First-principles data

| formula | space group | theory | calculated smallest direct gap [eV] |
|---|---|---|---|
| BeBr2 | Ibam | GW (G₀W₀@PBE) | 7.757 |